First-principles data

RaCoO₆At(11-20) surface (space group P312), film thickness 10.4 Å by HSE06 → ⟨d_NN⟩ 1.933 Å, slab thickness between the outermost nuclei 9.778 Å, smallest interatomic separation 1.603 Å
Y₃Cu₂AgAl₃ (space group P-6) by r2SCAN → DOS within ~0.4 eV of E_F 0.516 states/eV per atom, mixing enthalpy with respect to P-62m YAgAl and P-62m YCuAl -7.562 meV per atom